First-principles data

We ran r2SCAN on Ag-doped Σ7 (321)[-111] symmetric tilt grain boundary in bcc Mo (Mo-site substitution, d = 1.8 Å from the GB plane, GB area per solute 0.93 nm²) (remark: this method missed its lab check) and found that its E_seg relative to a substitutional site in bulk Mo (negative if bound) is -0.56 eV.
We ran HSE06 ΔSCF on r2SCAN+rVV10 geometries on a surface Si atom (bonded to 4 O, and to N of the adsorbate; 1.5 Å below the adsorbate-free surface's top heavy atom) beside intact adsorbed N2H4 on dehydrated a-SiO2 (strained, exposed Si sites, 1.4 free OH nm⁻²) (0.69 nm⁻² coverage) (remark: its lab check passed, but had no case like this; one small patch, and a learned potential made the glass; the surface is metastable, as it has a lower form) and found that its silicon 2p3/2 ionisation energy referred to the adsorbate-free surface's vacuum level after calibration against a single measured line is 109.37 eV and its Si 2p3/2 CLS relative to the substrate component is 0.52 eV.
We ran LDA on wurtzite ZnO with Mg on 50% of the cation sites, with the dopants filling whole columns along c (stress-free, Zn24Mg24O48 cell, uniform polarization reversal through the layered hexagonal structure) (remark: the same calculation in r2SCAN+rVV10 missed its lab check; real films switch at far lower fields) and found that its intrinsic coercive field from the maximum slope of the switching path, forward is 10.6 MV/cm and its intrinsic coercive field from max. dE/dP along the path, backward switching is 10.6 MV/cm.
We ran ωB97M-V/SMD//B3LYP-D4 on aq. H2O2 oxidation of Si(GeH3)3-GeH3 (Si-Ge bond, SiGe cluster model) (with 3 extra water molecules treated explicitly, 1 mol L⁻¹ etchant, oxidation via a multistep mechanism) (remark: this method missed its lab check; the change with temperature is unreliable; ωB97M-V's barriers for Ge and SiGe are far above those from measured etch rates) and found that its Gibbs free energy barrier at 80 °C (largest rise from the reactants or any preceding minimum) is 145.7 kJ mol⁻¹ and its log10(k_Eyring/s⁻¹) per bond at 80 °C with 1 mol/L etchant is -8.7.
We ran r2SCAN+rVV10 on the etch step *Ti + *OH + HBr(g) → *Ti-Br + H2O(g) (HBr turning OH into H2O, with its Br going to Ti; once the site has reacted with 1 HBr) on tetragonal SrTiO3(001) exposing a bare TiO2 surface plane (1.21 nm² surface cell) (remark: the reference surface relaxed to a lower form) and found that its zero-point correction to the activation barrier from the adsorbed state is 0.03 eV, its ZPE correction to E_TS (referenced to separated reactants) is 0.03 eV and its zero-point vibrational energy correction to the overall reaction energy, separated reactants to separated products is 0.05 eV.
When the reaction Si-O + HF → Si-F + H-O of one molecule with one Si-O bond in a-Al2SiO5 (at one 1.57 Å bond chosen for a low-energy saddle point, where the Si under attack has 4 O neighbours and the leaving O has 1 Si and 1 Al, its other bond lying at 121° to this one) is calculated with PBE0-D3(BJ) on r2SCAN+rVV10 geometries (remark: a learned potential made the glass; the attacked bond doesn't fully break), the calculated Γ-point band gap of the cell at the transition state is 6.62 eV and the calculated Γ-point electronic gap of the cell in the reaction's final state is 6.61 eV.
We ran HSE06 on O vacancy in amorphous HfO2 stack with TiN(001) electrodes and 5.2 extra O per nm² (within the amorphous HfO2 layer, d = 4.2 Å from the electrode's outermost plane, interface 1, 4 Hf neighbours, 8.6×10¹³ cm^-2) (remark: one site in one model) and found that its electrons donated by the defect to the electrode (Bader) is 0.74 and its smallest Hf-Hf separation across the vacancy is 3.36 angstrom.
We ran HSE06 on r2SCAN geometries on an In atom (neighbours O at 2.06, 2.07, 2.10, 2.10 and 2.33 Å; H at 2.29 Å; nearest metal Zn at 3.19 Å; 2.17 Å from the defect) at an O vacancy holding two H (charge +1; as two H on metals; the missing O was bonded to 3 In and 1 Zn; nearest metals In at 2.2 Å, In at 2.2 Å, In at 2.5 Å, Zn at 2.6 Å and In at 3.3 Å) in a-InZnO (In:Zn = 2:1) (remark: a learned potential made the glass; the structure isn't a minimum in HSE06; this form is never the stable one in HSE06) and found that its N_s↑ − N_s↓ in the atom's PAW sphere is -0.004 electrons, its p spin population ρ_p inside the atom's PAW sphere is -0.002 electrons and its n_d↑ − n_d↓ in the atom's PAW sphere is 0.008 electrons.
When *AlI2 + *CuI → *AlI3 + *Cu on Al-terminated θ-phase CuAl2(001) is calculated with RPBE//rev-vdW-DF2 (remark: the saddle is only one stage's, and another may be higher; DFT didn't follow the whole path), the barrier height from the separately adsorbed reactants is 0.55 eV.
When a free-standing 0.68 nm thick (110) film of tungsten silicide WSi2 (I4/mmm, #139) (d = 3 ML, current parallel to [1-10], T = 300 K) is calculated with r2SCAN (remark: not checked against measurements), the G_ball/W is 7.00 G₀/nm, the Sharvin conductance per unit area is 0.795 ×10¹⁵ S/m², the (G_bal/A)/(G_bal/A)_bulk is 6.07 and the electrical conductivity normalized to the bulk value for the same constant relaxation time is 3.62.
We ran HSE06 on the H-O pair (H_i–O_i) in monoclinic ZrO2 (charge 0, spin 1/2, about C1 symmetry, nucleus: O with 1 O at 2.04 Å, 3 Zr at 2.20 to 2.22 Å and 1 H at 2.31 Å, with the most spin) (remark: this charge is never the stable one) and found that its ¹⁷O principal hyperfine coupling constant (smallest in magnitude) is 64.1 MHz, its intermediate-magnitude principal value of the ¹⁷O hyperfine tensor is 64.5 MHz, its largest-magnitude principal value of the ¹⁷O hyperfine tensor is -272 MHz and its core-polarisation term of the isotropic ¹⁷O HFCC is 97.5 MHz.
When an added As atom (bonded to 3 Si at 2.42 to 2.46 Å; 0.6 Å into the Si0.75Ge0.25 from the interface) at a Si dangling bond (backed by three Si) with As in place of the Si (charge 0; 0.6 Å into the Si0.75Ge0.25 from the interface) in a stack of SiO2/Si0.75Ge0.25(001) stack with the Si0.75Ge0.25 coherently strained to silicon is calculated with r2SCAN ΔSCF on HSE06 geometries (remark: atoms' shifts narrowly missed their lab check; one small model of the interface; the alloy is an ordered stand-in), the ΔE_B(As 3d) relative to AsH3(g) (solid from E_VBM of Si0.75Ge0.25, gas from E_vac) is -7.95 eV.
We ran r2SCAN+rVV10 on a single Ru adatom on the Ta_0.75Bi_0.25 top layer of Ta(110) (remark: not checked against measurements; a lower route may have been missed; a lower site may have been missed; the adatom is metastable, as it's lower once it enters or rearranges the surface; it may sink or react before it hops; probably depends on the cell's size; the added element's arrangement is assumed) and found that its hopping barrier along the easiest diffusion direction is 1.312 eV, its hopping barrier in the direction with the second-lowest diffusion barrier is 1.359 eV and its exchange diffusion barrier with a surface atom is 1.349 eV.
We ran RPBE//PBE0-D3(BJ) on the gas-phase reaction Al(N(CH3)2)2(Me-amd) → AlH(N(CH3)2)(Me-amd) + CH3NCH2 (Me-amd: N,N'-dimethylacetamidinate) (remark: not checked against measurements) and found that its enthalpy of reaction at 298 K is 113.4 kJ mol⁻¹.
When Ta-doped 2H-MoTe2 (P63/mmc, 12.5% of Mo sites substituted, 1.6×10²¹ cm⁻³) (layered bulk, neutral dopants in a periodic supercell, undoped r2SCAN+rVV10 lattice parameters, without SOC) is calculated with HSE06 on r2SCAN+rVV10 geometries (remark: this method missed its lab check), the optical mass m_opt of the pristine host in the rigid-band approximation (RBA) at equivalent hole doping is 1.29 m_0 and the unscreened plasma frequency ħω_p (rigid-band model of the undoped host, same hole density) is 1.31 eV.
We ran DD-PBE0 on HSE06 geometries on the Al-Ni pair (Al_Si–Ni_i) in Si (charge 0, spin 1/2, about Cs symmetry, nucleus: Si with 4 Si at 2.34 to 2.36 Å, 4.48 Å from the atom with the most spin, mean of 2 alike) and found that its site spin magnetisation (Voronoi-cell integration) is 0.021 electrons.